First-principles data

When diffusion of interstitial Ar in TiAl₃ [I4/mmm] (between jumps Ar replaces a lattice Al and forces it out, taken at the rate-limiting saddle for 3D migration, where Ar adjoins 3 Al and 2 Ti and host Al lies off the regular sites) is calculated with DFT (r2SCAN), the shortest Ar-Al interatomic distance is 2.17 angstrom, the shortest Ar-Ti interatomic distance is 2.33 angstrom, the Ar offset from the closest perfect-lattice Al position (a vacancy) is 1.22 angstrom and the site-to-site distance d for the Ar jump is 1.31 angstrom.